| Formula | Space group | Method | Result |
|---|---|---|---|
| Pd2Cd5Au | Cmmm | vdW-DF3-opt1 | density of states within about 0.2 eV of the Fermi level 0.331 states/eV per atom |
| Pb6Se5Te | C2/m | PET-OMAD-S (machine-learned potential) | volume 29.3 Å³ per atom |